Computed values

| compound | symmetry | system | functional | remark | result |
|---|---|---|---|---|---|
| (202̄1)-oriented hexagonal TiMnSn₄ surface | P6₂22, hexagonal | - | r²SCAN | - | surface formation energy 0.83 J m⁻² |
| rhombohedral AsP | R3m, rhombohedral | - | diffusion Monte Carlo on cohesion (with LDA's fixed nodes) | - | E_coh (DMC) 3.02 eV per atom |
| rock-salt BaTe | Fm3̄m, cubic | - | r²SCAN | - | shear modulus of elasticity 18 GPa; Young's modulus (Y) 45 GPa |
| monoclinic Fe₆Zn₅ | C2/m, monoclinic | - | r²SCAN | - | volume 13.0 Å³/atom |
| orthorhombic Dy₃Fe₆Ge₅ | Immm, orthorhombic | - | r²SCAN | 4f moments left out | magnetization M 0.00 Bohr magnetons per atom |
| (311)-oriented D03 Fe₃Ga surface | - | - | r²SCAN | - | work function φ 4.00 eV |
| cubic BaSrMgWO₆ | F4̄3m, cubic | - | G0W0 from r2SCAN, before the exciton | - | calculated E_g (G0W0, no excitonic correction) 4.83 eV |
| monoclinic Na₃Fe(BO₃)₂ | P2₁/c, monoclinic | - | r2SCAN+U | - | volume 10.7 Å³/atom |
| KSbB2O6 | Cc | - | HSE | - | calculated minimum direct energy gap 5.24 eV |
| (010)-oriented monoclinic As₂TeSe₂ surface | P2₁/c, monoclinic | - | r²SCAN | - | ionization potential 5.43 eV |
| D019 Fe3Ge | P63/mmc | (11-20) surface | r²SCAN | - | work function φ 4.20 eV |
| V2MnNi | Fm-3m | double counting: fixed, bands: pbesol, kelvin: 600 | PBEsol+DMFT at 600 K with a fixed double counting, paramagnetic | - | energy gap from paramagnetic DMFT 0.0 eV; DFT+DMFT mass enhancement factor 1.41; electronic specific heat coefficient γ per formula unit from dynamical mean-field theory 15.5 mJ/(mol K²); long-lived local magnetic moment (DMFT) 0.34 μB; largest unscreened (instantaneous) local moment along one axis within DMFT 1.94 μB |